First-principles data

NiTeS (P3m1), 2D sheet, 1 ML
functional: r²SCAN
theoretical band gap E$_{g}$: 0.00 eV